First-principles data

Substitutional Pd on the Ag site (Pd_Ag) (site 1 of 5) in Au3Ag12Cu in P4/mmm (1 out of 24) was studied in r2SCAN meta-GGA (remark: doubtful: the k-mesh, or the interpolation on it, may be too coarse), where its lattice constant a equals 4.075 Å and its lattice constant c equals 16.29 Å.